amorphous SiO2 with 4.1 Si-CH3 per nm², reaction C-H* + RuO4 → C-(RuO4·H)*, 1.45 nm² cell, gas at 10 Pa
functional: transition-state theory on HSE06-D3(BJ)//r2SCAN+rVV10
remark: r2SCAN+rVV10 missed its lab check on sticking probabilities; a lower, reacted state exists; may include the release of crowding strain; one patch of a glass that a learned potential made; the product can fall back, so it assumes a further step that takes 1 s; the slab may have a lower form
log10(r_net / s⁻¹) per site at 150 °C, competing reactions neglected: -7.3
log10(r_net / s⁻¹) per site at 250 °C, competing reactions neglected: -5.8
log10(r_net / s⁻¹) per site at 350 °C, competing reactions neglected: -4.8
log10(r_net / s⁻¹) per site at 450 °C, competing reactions neglected: -4.1